With PBEsol on HSE06 geometries, we obtain for interstitial H (charge +1; 1.4 Å into the amorphous SiO2 from the interface; nearest its centre are H at 0.0 Å, O at 1.0 Å and O at 2.1 Å) in a stack of orthorhombic HfO2(100) on amorphous SiO2 (remark: atoms' shifts narrowly missed their lab check; one small model of the interface) an initial-state contribution to the defect-induced O 1s binding-energy shift ΔEB of an individual atom 3.2 Å from the defect center (algebraically higher of 2 distinct shifts at that distance) of 0.45 eV, an initial-state shift in the 2p binding energy of one silicon atom caused by the defect centered 3.2 Å away of 0.31 eV and an initial-state shift in the 1s binding energy of one oxygen atom caused by the defect centered 3.3 Å away of 0.57 eV. Calculations on an O vacancy (charge 0; 3.3 Å into the amorphous Al2O3 from the interface; nearest its centre are Al at 1.8 Å, Al at 1.8 Å and Al at 1.9 Å) in a stack of amorphous Al2O3 on an amorphous In3GaZn2O8 substrate with PBEsol on HSE06 geometries (remark: atoms' shifts narrowly missed their lab check; one small model of the interface) yield an initial-state shift in the 1s binding energy of one oxygen atom caused by the defect centered 2.7 Å away of 0.26 eV, an initial-state shift in the 1s binding energy of one oxygen atom caused by the defect centered 2.8 Å away of 0.23 eV, an initial-state shift in the 1s binding energy of one oxygen atom caused by the defect centered 2.9 Å away of 0.19 eV, an initial-state shift in the 1s binding energy of one oxygen atom caused by the defect centered 3.0 Å away of 0.10 eV, an initial-state shift in the 2p binding energy of one aluminum atom caused by the defect centered 3.1 Å away of 0.22 eV and a defect-induced ΔEB(O 1s) (initial state, averaged over 2 atoms 3.1 Å from the defect center) of 0.08 eV. Calculations on interstitial O (charge 0; 0.7 Å into the Si from the interface; nearest its centre are O at 0.0 Å, Si at 1.6 Å and Si at 1.6 Å) in a stack of SiO2-on-silicon system with (110) substrate orientation with PBEsol on HSE06 geometries (remark: atoms' shifts narrowly missed their lab check; one small model of the interface) yield an initial-state contribution to the defect-induced O 1s binding-energy shift ΔEB of an individual atom 3.8 Å from the defect center (algebraically higher of 2 distinct shifts at that distance) of 0.08 eV, an initial-state shift in the 2p binding energy of one silicon atom caused by the defect centered 3.8 Å away of 0.05 eV and an initial-state shift in the 2p binding energy of one silicon atom caused by the defect centered 4.1 Å away of -0.01 eV.